With DFT-r2SCAN, we obtain for Rh2O3 [Pbcn] a shear modulus G of 124 GPa and a Young's modulus E of 320 GPa. With r²SCAN+U, we obtain for Mg3MoO6 [R3] a shear modulus G of 79.8 GPa and a Young's modulus E of 203 GPa. With DFT-PBEsol, we obtain for WBeB [P63/mmc] a shear modulus G of 226 GPa and a Young's modulus E of 537 GPa. With DFT-r2SCAN, we obtain for KGa2Sn2 [I4/mmm] a shear modulus G of 15 GPa and a Young's modulus E of 40 GPa. Calculations on ordered Sn0.5Si0.5F3 [P1] with DFT-r2SCAN yield a shear modulus G of 15.4 GPa and a Young's modulus E of 39 GPa. With r²SCAN+rVV10, we obtain for K2NaGaP2 [Ibam] a shear modulus G of 17.8 GPa and a Young's modulus E of 44.2 GPa. With r²SCAN+rVV10, we obtain for Lu4Nb3VO16 [C2] a shear modulus G of 49.7 GPa and a Young's modulus E of 135 GPa. With DFT-r2SCAN, we obtain for ordered Cs0.5Rb0.5C [Pnma] a shear modulus G of 7 GPa and a Young's modulus E of 18 GPa. Calculations on Yb3Ag11 [Amm2] with DFT-r2SCAN yield a shear modulus G of 20 GPa. Calculations on CdZn(CO3)2 [P-1] with DFT-r2SCAN yield a shear modulus G of 43 GPa and a Young's modulus E of 115 GPa. Calculations on RbCuTe [Cmcm] with r²SCAN+rVV10 yield a shear modulus G of 6.2 GPa and a Young's modulus E of 16.5 GPa. With DFT-r2SCAN, we obtain for YbAl2ThO6 [Pmn21] a shear modulus G of 115 GPa and a Young's modulus E of 290 GPa.